Calculated properties

Crystal & Symmetry & Case & Method & Remark & Result \\
\hline
Zr2Ta2AlC3 & P3m1 & Ge substituting for C (site 4 of 6), 1 in 24 & DFT (r2SCAN) & - & ΔE_sub 4.1 eV \\
MnCu2Zn6 & C2/m, No. 12 & (010) slab, 3.8-Å-thick slab & HSE12 & not the ground state & total magnetic moment per atom 0.5 Bohr magnetons per atom \\
PtNi2 & I41/amd & (001) surface, 11.0 Å film & PBEsol+DMFT & - & largest paramagnetic-state d-shell local moment at long times 0.615 μ_B; highest instantaneous on-site magnetic moment of the d electrons 1.066 μ_B; quasiparticle mass enhancement 2.228 \\
epsilon-Fe5Al8 & - & - & DFT (r2SCAN) & - & DOS within ~0.4 eV of EF 0.340 states/eV per atom; spin polarisation near the Fermi level -36.26 %; largest single-site spin moment (m_max) 2.130 μ_B \\